Within LAK on r²SCAN geometries, an O atom (bonded to 1 Ga and 3 Zn; 3.33 Å from the defect) at interstitial H (charge +1; as a hydroxyl; nearest metals Ga at 2.5 Å, Zn at 2.6 Å, Zn at 2.9 Å, Zn at 2.9 Å and Zn at 3.0 Å) in amorphous GaZnO_x (Ga/Zn = 1/5) (remark: such values missed their lab check; a learned potential made the glass) is found to have a quadrupole coupling C_Q of ¹⁷O of 2.49 MHz.
Within harmonic transition-state theory on optB88-vdW//rev-vdW-DF2, HMe-amd* → Me-amd* + H* on the Co/Si-terminated CoSi<sub>2</sub>(110) surface (HMe-amd: N,N'-dimethylacetamidine, Me-amd: N,N'-dimethylacetamidinate) (remark: the same calculation in rev-vdW-DF2 missed its lab check on barriers) is found to have a log10 of the forward rate constant in s⁻¹ (200 °C) of 6.1, a log10 of the forward rate constant in s⁻¹ (300 °C) of 7.5, a log10 of the forward rate constant in s⁻¹ (400 °C) of 8.4, a log10 of the backward rate constant in s⁻¹ (300 °C, per site at unit coverages) of 4.1 and a log10 of the reaction probability per collision from the gas (300 °C) of 0.0.
An O atom (bonded to 3 In and 1 Ga; 3.97 Å from the defect) at an O vacancy (charge +2; the missing O was bonded to 4 In; nearest metals In at 2.0 Å, In at 2.3 Å, In at 2.5 Å, In at 2.6 Å and In at 3.1 Å) in amorphous oxide with a metal composition of In:Ga:Zn = 4:1:1 was studied in HSE06 on r²SCAN geometries (remark: such values missed their lab check; a learned potential made the glass; includes a lasting rearrangement of the glass), where its quadrupole coupling C_Q of ¹⁷O equals 4.10 MHz.
Within r²SCAN with semicore states, an O atom (bonded to 1 In and 4 Zn at 1.96 to 2.52 Å) in amorphous InZnO_x (In/Zn = 1/3) (defect-free, quenched sample 5) (remark: such values missed their lab check; a learned potential made the glass) is found to have a quadrupole coupling C_Q of ¹⁷O of -0.87 MHz.
A Zn atom (bonded to 4 O; 3.44 Å from the defect) (the lower in coupling of 2 such) at interstitial H (charge -1; as H on metal; nearest metals Ga at 1.6 Å, In at 2.1 Å, Zn at 2.9 Å, Zn at 3.4 Å and Zn at 3.4 Å) in amorphous oxide with a metal composition of In:Ga:Zn = 1:2:1 was studied in r²SCAN (remark: such values missed their lab check; a learned potential made the glass; usually not the lowest form at this charge; includes a lasting rearrangement of the glass), where its quadrupole coupling C_Q of ⁶⁷Zn equals -32.6 MHz and its field-gradient asymmetry η equals 0.71.
Within DD-r²SCAN, Ta at the Ga position in cubic gallium phosphide (net spin 1 μB at charge +1 and 2 μB at charge 0) is found to have a transition level above valence band (+1/0) of 0.77 eV and a transition level below conduction band (+1/0) of 1.58 eV.
Mo on Ga's site in luzonite Ga3AlAs4 in P-43m (an ordered alloy) was studied in G₀W₀@r²SCAN + r²SCAN relaxation energies (remark: less sure for a partly filled d or f shell; not converged with the cell's size; not checked against measurements), where its transition level above valence band (0/-1) equals 1.54 eV.
The etch step (*C)3Si• + C2F6(g) → (*C)3SiF + CF3(CF2)(g) (the dangling bond taking F from C2F6) on hydrogen-terminated 4H-SiC(0001) with one Si-H bond per top-layer Si atom (0.98 nm² cell) was studied in transition-state theory on HSE06-D3(BJ)//r²SCAN+rVV10 with a ωB97M-V cluster correction (remark: r2SCAN+rVV10 missed its lab check on barriers; on the hexagonally stacked one of this polytype's two terraces; semilocal DFT tends to lower or remove radicals' barriers), where its log10 of the rate of crossing the barrier in s⁻¹ (from the gas at 1 Torr, per free site, 25 °C) equals -15.3, its log10 of the rate of crossing the barrier in s⁻¹ (from the gas at 1 Torr, per free site, 250 °C) equals -7.8, its log10 of the rate of crossing the barrier in s⁻¹ (from the gas at 1 Torr, per free site, 600 °C) equals -3.6, its log10 of the rate constant of crossing the barrier in s⁻¹ (from the adsorbed state, 25 °C) equals -6.5 and its log10 of the rate constant of crossing the barrier in s⁻¹ (from the adsorbed state, 250 °C) equals 1.7.